Simulation summary

Ge₂Si₃C₃ [P3m1], +3% shear strain between [11-20] and [1-100]; PBEsol; density of states within about 0.2 eV of the Fermi level 0.254 states/eV per atom; energy relative to the unstrained cell 4.148 meV/atom; shear stress 3.032 GPa